Relaxed structures from a DFT study of N on O's site next to N on O's site in TiO2 (I41/amd)

They can include metastable forms, forms that only their symmetry keeps from distorting, and reference structures, such as a clean host or a free molecule. Many lattices were held, and may come from another functional. Learned potentials proposed many of the starting structures, and made any amorphous part.

A supercell with the defect (2 N, 46 O and 24 Ti atoms, charge +2), relaxed in r2SCAN:
72
Lattice="0 0 -9.5809 7.5551 -7.5551 0 -9.4438 -1.8888 4.7904" pbc="T T T"
Ti -0.013 -0.937 -8.398
Ti 3.758 -4.409 -8.072
O -1.918 -0.874 -8.017
O 1.877 -4.63 -7.9
O -0.039 -4.719 -6.364
O -0.016 -0.963 -6.417
O -3.773 -0.931 -6.404
O 3.771 -4.609 -6.224
Ti 1.914 -8.382 -6.042
Ti -1.92 -4.744 -5.968
Ti -1.891 -0.982 -6.008
Ti 1.806 -4.66 -5.937
O -5.659 -2.761 -5.67
O -1.92 -6.636 -5.573
O 1.862 -6.56 -5.61
O 5.68 -6.627 -5.614
O -1.958 -2.857 -5.597
O 1.82 -2.797 -5.542
O 1.857 -8.474 -4.051
O -5.665 -4.602 -4.057
O -1.911 -8.499 -4.013
O -1.887 -4.73 -3.994
O 1.875 -4.705 -3.968
O -1.82 -0.98 -4.039
Ti 5.749 -6.673 -3.646
Ti -1.9 -6.632 -3.596
Ti 1.823 -6.564 -3.63
Ti -1.862 -2.858 -3.596
Ti 1.892 -2.796 -3.573
Ti -5.694 -2.716 -3.549
O 3.785 -6.723 -3.358
O -0.025 -6.599 -3.204
O -7.564 -2.804 -3.187
O -3.769 -2.81 -3.166
O 0.016 -2.815 -3.164
O -3.789 -6.56 -3.113
O 1.901 -6.663 -1.679
O 5.679 -6.703 -1.682
O -1.864 -6.622 -1.587
O -5.674 -2.854 -1.624
O -1.88 -2.862 -1.604
O 1.918 -2.904 -1.564
Ti 3.798 -6.921 -1.51
Ti -3.711 -6.657 -1.162
Ti 0.012 -6.589 -1.196
Ti -3.75 -2.948 -1.241
Ti -7.581 -2.808 -1.195
Ti 0.013 -2.84 -1.183
O -0.003 -8.491 -0.797
O 0.023 -4.723 -0.778
O 0.044 -0.948 -0.798
O -3.745 -4.746 -0.74
O -3.778 -1.062 -0.731
N 3.783 -5.238 -0.453
N 3.772 -6.082 0.44
O -3.751 -6.661 0.818
O 0.032 -6.585 0.781
O -7.485 -2.809 0.806
O -0.044 -2.83 0.797
O -3.785 -2.906 0.88
Ti 0.032 -8.477 1.177
Ti -0.038 -4.712 1.219
Ti -3.765 -1.159 1.191
Ti -3.803 -4.84 1.251
O -1.849 -8.502 1.573
O 1.94 -8.366 1.559
O -5.671 -4.736 1.614
O -1.908 -4.748 1.636
O 0.019 -8.474 3.154
O -3.828 -4.855 3.231
Ti -1.851 -8.51 3.57
Ti -5.679 -4.51 3.6

A supercell with the defect (2 N, 46 O and 24 Ti atoms, charge +2), relaxed in HSE06:
72
Lattice="0 0 -9.5809 7.5551 -7.5551 0 -9.4438 -1.8888 4.7904" pbc="T T T"
Ti -0.016 -0.936 -8.4
Ti 3.758 -4.404 -8.09
O -1.917 -0.898 -8.004
O 1.878 -4.623 -7.894
O -0.035 -4.722 -6.376
O -0.015 -0.959 -6.425
O -3.772 -0.938 -6.41
O 3.771 -4.612 -6.251
Ti 1.912 -8.369 -6.044
Ti -1.914 -4.741 -5.97
Ti -1.889 -0.977 -6.006
Ti 1.809 -4.658 -5.942
O -5.664 -2.748 -5.67
O -1.925 -6.633 -5.562
O 1.868 -6.559 -5.599
O 5.68 -6.627 -5.604
O -1.943 -2.856 -5.585
O 1.826 -2.799 -5.537
O 1.859 -8.474 -4.055
O -5.669 -4.597 -4.077
O -1.916 -8.498 -4.02
O -1.884 -4.729 -4.004
O 1.874 -4.706 -3.978
O -1.826 -0.979 -4.046
Ti 5.746 -6.675 -3.641
Ti -1.897 -6.628 -3.598
Ti 1.824 -6.564 -3.622
Ti -1.859 -2.859 -3.598
Ti 1.89 -2.8 -3.576
Ti -5.701 -2.713 -3.543
O 3.784 -6.72 -3.332
O -0.024 -6.598 -3.196
O -7.566 -2.802 -3.179
O -3.767 -2.817 -3.153
O 0.015 -2.819 -3.156
O -3.787 -6.552 -3.105
O 1.898 -6.669 -1.687
O 5.677 -6.71 -1.689
O -1.864 -6.624 -1.596
O -1.878 -2.864 -1.612
O 1.916 -2.879 -1.578
O -5.676 -2.848 -1.637
Ti 3.798 -6.926 -1.492
Ti -3.712 -6.657 -1.17
Ti 0.009 -6.593 -1.194
Ti -3.743 -2.953 -1.247
Ti -7.585 -2.807 -1.193
Ti 0.016 -2.841 -1.182
O -0.005 -8.492 -0.787
O 0.027 -4.723 -0.771
O 0.041 -0.946 -0.786
O -3.747 -4.747 -0.736
O -3.776 -1.067 -0.711
N 3.783 -5.242 -0.451
N 3.772 -6.08 0.44
O -3.756 -6.662 0.807
O 0.036 -6.588 0.771
O -7.5 -2.81 0.794
O -0.041 -2.832 0.785
O -3.78 -2.92 0.878
Ti 0.026 -8.48 1.179
Ti -0.036 -4.712 1.216
Ti -3.766 -1.194 1.206
Ti -3.8 -4.853 1.253
O -1.853 -8.5 1.584
O 1.937 -8.391 1.573
O -1.903 -4.756 1.643
O -5.672 -4.73 1.619
O 0.015 -8.464 3.146
O -3.826 -4.831 3.217
Ti -1.853 -8.509 3.574
Ti -5.678 -4.475 3.585

A supercell with the defect (2 N, 46 O and 24 Ti atoms, charge +2), relaxed in PBEsol:
72
Lattice="0 0 -9.5809 7.5551 -7.5551 0 -9.4438 -1.8888 4.7904" pbc="T T T"
Ti -0.014 -0.938 -8.398
Ti 3.757 -4.407 -8.068
O -1.915 -0.881 -8.015
O 1.879 -4.636 -7.901
O -0.039 -4.715 -6.365
O -0.016 -0.96 -6.418
O -3.772 -0.927 -6.406
O 3.771 -4.604 -6.221
Ti 1.917 -8.383 -6.044
Ti -1.919 -4.746 -5.969
Ti -1.889 -0.984 -6.008
Ti 1.809 -4.659 -5.936
O -5.661 -2.759 -5.67
O -1.924 -6.636 -5.573
O 1.858 -6.559 -5.609
O 5.674 -6.628 -5.613
O -1.961 -2.858 -5.594
O 1.816 -2.795 -5.543
O 1.86 -8.474 -4.053
O -5.667 -4.601 -4.057
O -1.908 -8.499 -4.014
O -1.882 -4.733 -3.995
O 1.881 -4.704 -3.969
O -1.816 -0.983 -4.039
Ti 5.746 -6.674 -3.646
Ti -1.902 -6.634 -3.595
Ti 1.823 -6.563 -3.631
Ti -1.864 -2.86 -3.596
Ti 1.89 -2.793 -3.573
Ti -5.695 -2.716 -3.548
O 3.785 -6.727 -3.362
O -0.024 -6.6 -3.202
O -7.564 -2.804 -3.187
O -3.769 -2.816 -3.166
O 0.016 -2.818 -3.164
O -3.791 -6.564 -3.114
O 1.902 -6.659 -1.677
O 5.676 -6.697 -1.681
O -1.865 -6.621 -1.59
O -1.88 -2.861 -1.604
O 1.915 -2.896 -1.566
O -5.674 -2.848 -1.624
Ti 3.798 -6.923 -1.514
Ti -3.711 -6.658 -1.161
Ti 0.013 -6.588 -1.196
Ti -3.748 -2.949 -1.243
Ti -7.58 -2.806 -1.195
Ti 0.014 -2.84 -1.183
O -0.007 -8.489 -0.796
O 0.019 -4.722 -0.777
O 0.036 -0.947 -0.797
O -3.749 -4.747 -0.738
O -3.776 -1.063 -0.731
N 3.783 -5.239 -0.457
N 3.772 -6.081 0.445
O -3.746 -6.662 0.817
O 0.036 -6.585 0.781
O -7.482 -2.809 0.803
O -0.036 -2.831 0.796
O -3.783 -2.908 0.879
Ti 0.031 -8.475 1.178
Ti -0.039 -4.712 1.221
Ti -3.765 -1.159 1.189
Ti -3.806 -4.84 1.253
O -1.85 -8.506 1.574
O 1.939 -8.373 1.56
O -5.671 -4.74 1.616
O -1.906 -4.749 1.637
O 0.018 -8.473 3.153
O -3.827 -4.848 3.23
Ti -1.85 -8.51 3.568
Ti -5.679 -4.51 3.603

A supercell with the defect (2 N, 46 O and 24 Ti atoms, charge +2), relaxed in RPBE:
72
Lattice="0 0 -9.5809 7.5551 -7.5551 0 -9.4438 -1.8888 4.7904" pbc="T T T"
Ti -0.016 -0.94 -8.397
Ti 3.755 -4.419 -8.055
O -1.92 -0.84 -8.033
O 1.873 -4.641 -7.909
O -0.046 -4.713 -6.35
O -0.019 -0.971 -6.409
O -3.773 -0.921 -6.399
O 3.769 -4.606 -6.201
Ti 1.921 -8.392 -6.042
Ti -1.93 -4.746 -5.966
Ti -1.894 -0.985 -6.01
Ti 1.8 -4.662 -5.934
O -5.648 -2.78 -5.686
O -1.906 -6.64 -5.584
O 1.853 -6.562 -5.621
O 5.676 -6.627 -5.626
O -1.986 -2.859 -5.61
O 1.81 -2.795 -5.548
O -1.903 -8.5 -4.006
O 1.855 -8.478 -4.047
O -1.888 -4.732 -3.982
O 1.879 -4.705 -3.956
O -5.663 -4.61 -4.037
O -1.81 -0.983 -4.034
Ti 5.756 -6.671 -3.649
Ti -1.904 -6.64 -3.596
Ti 1.819 -6.562 -3.634
Ti -1.865 -2.861 -3.594
Ti 1.895 -2.792 -3.572
Ti -5.693 -2.72 -3.55
O 3.787 -6.726 -3.382
O -0.025 -6.601 -3.213
O -7.565 -2.807 -3.197
O -3.769 -2.807 -3.177
O 0.019 -2.806 -3.173
O -3.792 -6.575 -3.122
O 5.682 -6.692 -1.674
O 1.903 -6.648 -1.67
O -1.864 -6.62 -1.579
O -5.674 -2.858 -1.613
O -1.879 -2.859 -1.594
Ti 3.801 -6.912 -1.528
O 1.92 -2.937 -1.549
Ti -3.708 -6.659 -1.158
Ti 0.015 -6.582 -1.196
Ti -3.75 -2.945 -1.241
Ti -7.579 -2.806 -1.197
Ti 0.016 -2.838 -1.184
O -0.002 -8.49 -0.81
O 0.015 -4.722 -0.785
O -3.779 -1.055 -0.753
O 0.051 -0.95 -0.81
O -3.744 -4.742 -0.745
N 3.782 -5.235 -0.455
N 3.772 -6.088 0.445
O -3.742 -6.66 0.829
O 0.018 -6.581 0.792
O -7.457 -2.807 0.818
O -0.051 -2.828 0.809
O -3.795 -2.888 0.895
Ti 0.042 -8.475 1.175
Ti -0.045 -4.712 1.224
Ti -3.766 -1.126 1.175
Ti -3.81 -4.831 1.251
O 1.946 -8.318 1.543
O -1.843 -8.508 1.559
O -5.67 -4.746 1.609
O -1.915 -4.731 1.631
O 0.026 -8.491 3.159
O -3.834 -4.903 3.246
Ti -1.844 -8.509 3.565
Ti -5.678 -4.543 3.616
